Computed values

compound & symmetry & experiment & theory & remark & result \\
\hline
Fe5Ga2Si & I4/mmm & - & DFT-r2SCAN & - & maximum local magnetic moment 2.63 μ_B; net magnetization 0.00 T; unsigned degree of spin polarisation at E$_F$ 0.00 %; energy of the lowest non-ferromagnetic order relative to the ferromagnetic state -37 meV per magnetic atom \\
GdBN$_2$ & R$\bar{3}$c & - & DFT-r2SCAN & the magnetic order is undecided & maximum local magnetic moment 6.90 μ_B; net magnetization 0.00 T; energy of the lowest non-ferromagnetic order relative to the ferromagnetic state -4 meV per magnetic atom \\
L12 Pt$_3$Mn & Pm$\bar{3}$m & ordered moment 3.6 μB (Cu3Au type, for Mn, 77 K, atomically ordered), saturation magnetisation 0.804 T (Cu3Au (L1_2) type, 80 K) & DFT-r2SCAN & - & maximum local magnetic moment 4.06 μ_B; net magnetization 0.89 T; unsigned degree of spin polarisation at E$_F$ 22 %; energy of the lowest non-ferromagnetic order relative to the ferromagnetic state 29 meV per magnetic atom \\
Heusler Pd2MnGe & Fm-3m & saturation moment per atom 0.8 μB (L21, spontaneous magnetisation at 4.2 or 5 K) & DFT-r2SCAN & - & maximum local magnetic moment 4.11 μ_B; net magnetization 0.85 T; unsigned degree of spin polarisation at E$_F$ 6 %; energy of the lowest non-ferromagnetic order relative to the ferromagnetic state 32 meV per magnetic atom \\
AlPt$_2$O$_6$ & Pnnm & - & DFT-r2SCAN & - & maximum local magnetic moment 0.14 μ_B; net magnetization 0.12 T; unsigned degree of spin polarisation at E$_F$ 98 % \\
4H-NbSe2 & P-6m2 & - & r²SCAN+rVV10 & the magnetic order is undecided & maximum local magnetic moment 0.55 μ_B; net magnetization 0.15 T; unsigned degree of spin polarisation at E$_F$ 64 %; energy of the lowest non-ferromagnetic order relative to the ferromagnetic state 2 meV per magnetic atom \\
Pd$_6$Rh$_7$ & R$\bar{3}$m & - & DFT-r2SCAN & - & maximum local magnetic moment 0.88 μ_B; net magnetization 0.50 T; unsigned degree of spin polarisation at E$_F$ 51 %; energy of the lowest non-ferromagnetic order relative to the ferromagnetic state 7 meV per magnetic atom \\
Y6C2N & C2/m & - & r²SCAN+rVV10 & - & maximum local magnetic moment 0.04 μ_B; net magnetization 0.06 T; unsigned degree of spin polarisation at E$_F$ 5 % \\